DFT results

hydroxylated alpha-phase Al2O3 (0001) with 15.3 × 10¹⁴ bridging OH groups per cm², C atom (in a molecule with no bond to the surface; bonded to O and 3 C; one of 4 alike) of intact adsorbed Hf(OtBu)4, coverage 0.73 × 10¹⁴ cm⁻² / PBEsol ΔSCF on r²SCAN+rVV10 geometries (remark: not checked against measurements) / core-level C 1s binding-energy shift (relative to C bonded to O and 3 C in gaseous Hf(OtBu)4) -0.68 eV
amorphous multicomponent oxide with In, Ga and Zn cations in a mole ratio of 2:1:2, O atom (bonded to 1 In and 3 Zn; 2.96 Å from the defect) at two interstitial H from a split H2 (charge 0; as one H on metal and a hydroxyl; the metals nearest to either H are Zn at 1.6 Å, In at 2.7 Å, In at 2.8 Å, Zn at 2.8 Å and In at 3.1 Å) / r²SCAN (remark: not checked against measurements; a learned potential made the glass; with the core hole its sign may differ) / initial-state O 1s binding-energy shift (relative to its element's mean in the defect-free film) -0.07 eV / initial-state O 1s binding-energy shift (relative to the same atom without the defect) -0.55 eV
AlN, As_N, q = +2, 2 unpaired spins / HSE06 (partly with r²SCAN force constants) + T-matrix (remark: not checked against measurements; the defect's scattering is probably a little low; a charged defect's resonance can depend on the cell's size; leaves out scattering by the defect's spin or reorientation; rough, as its electronic state depends on the k-points) / lowest resonant phonon-scattering frequency (sharp or broad, from the scattering phase shifts) 2.8 THz
clean Ge(100)-p(2×2) with buckled dimers, Si atom (bonded to O and 3 C) of intact adsorbed SiMe3(OMe), coverage 0.78 × 10¹⁴ cm⁻² / PBEsol ΔSCF on r²SCAN+rVV10 geometries (remark: not checked against measurements) / core-level Si 2p3/2 binding-energy shift (relative to Si bonded to O and 3 C in gaseous SiMe3(OMe)) 0.12 eV